Simulation summary

compound & method & remark & ΔE of reaction with adsorbates at infinite separation [eV] \\
\hline
the reaction Rh(CH3CH(CH2)CH3)F* → RhF* + CH3CH(CH2)CH3* on Al/Rh-terminated RhAl(110) & RPBE//rev-vdW-DF2 & this method puts whole depositions too far uphill & 0.44 \\